According to HSE, an O vacancy near the interface of amorphous HfO2 on amorphous In2O3 (0.6 Å into the amorphous In2O3 from interface 1, at a site bonded to 1 Hf + 2 In) (remark: one site in one model; shallow levels aren't counted; a lower state of another sort isn't counted; a lower structure may be missing) has a stable charge state q for any EF in the a-In2O3 gap of 2 e.